Calculated properties

| compound | theory | remark | adsorption energy (negative if bound) [eV] | formation energy (against H2O(g), CH4(g), HF(g) and H2(g)) [eV] |
|---|---|---|---|---|
| adsorbed CF₂C(OH)CHC(CF₃)OH on the Al/Cu-terminated (001) facet of the η2 phase of CuAl (lattice parameters a > c > b) | optB88-vdW//rev-vdW-DF2 | the same calculation in rev-vdW-DF2 missed its lab check | -2.59 | 7.35 |